Calculated properties

Q: What does B3LYP give for CaPbSnHfO6 [Pmm2] (remark: doubtful: it includes the strain energy of another functional's geometry)?
A: The energy of mixing from Pb2SnHfO6 and Ca2SnHfO6 in the P4mm structure is 1.518 meV/atom.